* zincblende indium(III) phosphide, In-site As, global-minimum configuration found for each charge state: HSE06 E_f(strained) − E_f(unstrained) for q = +1 at EF = E_VBM, hydrostatic ΔV/V0 = -1.5% -20 meV, E_f(strained) − E_f(unstrained) for q = +1 at EF = E_VBM, hydrostatic ΔV/V0 = +1.5% 18 meV, formation enthalpy change of the defect in charge state +1 with -2% equibiaxial strain in the (001) plane, Fermi energy at the valence-band edge 40 meV, formation enthalpy change of the defect in charge state +1 with +2% equibiaxial strain in the (001) plane, Fermi energy at the valence-band edge 141 meV, formation energy change ΔE_form at the VBM for defect charge +1 (uniaxial stress ∥ [110], -1% strain) 41 meV, formation energy change ΔE_form at the VBM for defect charge +1 (uniaxial stress ∥ [110], +1% strain) 33 meV